{"compound": "orthorhombic TaMnSi", "space_group": "No. 62", "method": "r2SCAN", "ρ_calc [g/cm^3]": 10.53, "energy relative to the most stable decomposition products [meV/atom]": -84, "cohesive energy (E_coh) [eV/atom]": 5.87, "density of states at the Fermi level [per eV per atom]": 0.25}
{"compound": "trigonal LuMnZrF9", "space_group": "No. 156", "method": "r2SCAN", "ρ_calc [g/cm^3]": 3.75, "energy relative to the most stable decomposition products [meV/atom]": 55, "cohesive energy (E_coh) [eV/atom]": 5.58}
{"compound": "FeRhSn", "space_group": "F-43m", "method": "PBE", "ρ_calc [g/cm^3]": 8.31, "energy relative to the most stable decomposition products [meV/atom]": 236, "cohesive energy (E_coh) [eV/atom]": 4.67, "density of states at the Fermi level [per eV per atom]": 0.26}
{"compound": "orthorhombic Ta3V2B2", "space_group": "No. 65", "method": "r2SCAN", "ρ_calc [g/cm^3]": 12.25, "energy relative to the most stable decomposition products [meV/atom]": 110, "cohesive energy (E_coh) [eV/atom]": 7.02, "density of states at the Fermi level [per eV per atom]": 0.73}
{"compound": "rhombohedral S2O2Cl5", "space_group": "No. 146", "method": "r2SCAN+rVV10", "ρ_calc [g/cm^3]": 2.10, "energy relative to the most stable decomposition products [meV/atom]": 104, "cohesive energy (E_coh) [eV/atom]": 2.59}
{"compound": "minrecordite CaZn(CO3)2", "method": "r2SCAN", "ρ_calc [g/cm^3]": 3.50, "energy relative to the most stable decomposition products [meV/atom]": 1, "cohesive energy (E_coh) [eV/atom]": 5.59, "experimental value": "density = 3.45 g/cm³ (minrecordite, dolomite type, specific gravity)"}
{"compound": "hexagonal CaNi5", "space_group": "No. 191", "method": "r2SCAN", "ρ_calc [g/cm^3]": 6.91, "energy relative to the most stable decomposition products [meV/atom]": 1, "cohesive energy (E_coh) [eV/atom]": 4.29, "density of states at the Fermi level [per eV per atom]": 0.87, "experimental value": "density = 6.5 g/cm³"}
{"compound": "Na2SnGe", "space_group": "P1", "method": "r2SCAN", "ρ_calc [g/cm^3]": 3.77, "cohesive energy (E_coh) [eV/atom]": 2.49, "density of states at the Fermi level [per eV per atom]": 0.03}
{"compound": "orthorhombic CsAuHg", "space_group": "No. 62", "method": "r2SCAN", "ρ_calc [g/cm^3]": 8.94, "energy relative to the most stable decomposition products [meV/atom]": -5, "cohesive energy (E_coh) [eV/atom]": 1.84, "density of states at the Fermi level [per eV per atom]": 0.21}
{"compound": "monoclinic Fr2CoO3", "space_group": "No. 12", "method": "r2SCAN+U", "ρ_calc [g/cm^3]": 6.50, "energy relative to the most stable decomposition products [meV/atom]": 20}
{"compound": "rhombohedral CsTlF3", "space_group": "No. 148", "method": "r2SCAN+rVV10", "ρ_calc [g/cm^3]": 6.17, "energy relative to the most stable decomposition products [meV/atom]": 1, "cohesive energy (E_coh) [eV/atom]": 3.64}
{"compound": "GdPd6Tl", "space_group": "Fm-3m", "method": "r2SCAN", "ρ_calc [g/cm^3]": 12.25, "energy relative to the most stable decomposition products [meV/atom]": 19, "cohesive energy (E_coh) [eV/atom]": 4.37, "density of states at the Fermi level [per eV per atom]": 0.37}